Computed values

InAuTe2 [P1] was studied in HSE06+D3(BJ) (remark: doubtful: this method may have relaxed the cell to another structure than the given one), where its computed band gap equals 0.41 eV.

In4Al2ZnMgSr4 [P1] was studied in HISS, where its density of states within about 0.4 eV of the Fermi level equals 0.319 states/eV per atom.

Sc2NiAg [P4/mmm] was studied in PBEsol, where its elastic constant C13 equals 87.19 GPa, its elastic constant C33 equals 124.8 GPa, its elastic constant C44 equals 43.95 GPa, its Drude plasma energy (mean over directions) equals 5.382 eV, its Drude plasma energy (in the basal plane) equals 5.410 eV and its Drude plasma energy (along c) equals 5.325 eV.

ruthenium monosilicide (RuSi) [Cmcm] (at the lattice parameters of PtSi) was studied in PBEsol, where its density of states within about 0.2 eV of the Fermi level equals 0.982 states/eV per atom, its mean Fermi velocity equals 3.817 10⁵ m/s, its Drude plasma energy (mean over directions) equals 5.705 eV and its resistivity times mean free path, ρλ (mean over directions) equals 7.408 10⁻¹⁶ Ω m².

Al4N3P [Cm] was studied in LDA, where its energy of formation equals -1.14 eV per atom.

Within r²SCAN, AlGa2P2Sb [P3m1] (remark: doubtful: the gap is so narrow that the bands may be crossed or inverted) is found to have a computed smallest direct gap of 0.143 eV.

Within TM, AgCo2Zr2 [Immm] is found to have a density of states within about 0.2 eV of the Fermi level of 0.701 states/eV per atom, a spin polarisation near the Fermi level of 6.82 % and a largest spin moment on one atom of 0.606 μB.

Within PBEsol, InYCu [P6_3/mmc] is found to have a computed band gap of 0.00 eV.

Al2GaScN4 [P4mm] was studied in PET-MAD-S 1.6 (machine-learned potential), where its energy of formation equals -1.28 eV per atom.

Within BEEF-vdW, VHfSe2Te2 [P-6m2] (at the lattice parameters of HfMoSe2Te2) is found to have a computed band gap of 0.00 eV.

wurtzite boron monoarsenide was studied in r2SCAN+SOC (remark: doubtful: it includes the strain energy of another functional's geometry), where its energy relative to the zinc blende structure equals 11.65 meV/atom.

PtSnS2Se2 [C2/m] (uniaxial [001] strain of -0.8%) was studied in r2SCAN+rVV10, where its computed smallest direct gap equals 1.226 eV.

ScGe [Cmcm] was studied in PET-MAD-S 1.6 (machine-learned potential), where its volume equals 19.1 Å³ per atom.

Within PBEsol, Y4CS2 [Cmmm] is found to have a lowest optical phonon at the zone centre (negative if imaginary) of 121.1 cm⁻¹, an electron-phonon coupling constant λ of 0.249 and an electrons' mean free path at 300 K of 7.426 nm.

MgBaSO [Cmcm] was studied in r²SCAN, where its transverse speed of sound in a polycrystal equals 2.953 km/s and its elastic Debye temperature equals 356.6 K.

Within PET-OMat-S (machine-learned potential), 10H-carborundum [P3m1] (-0.5% (10-10) biaxial strain) is found to have an energy relative to the unstrained cell of 0.876 meV/atom and a mean in-plane stress, positive in tension of -2.713 GPa.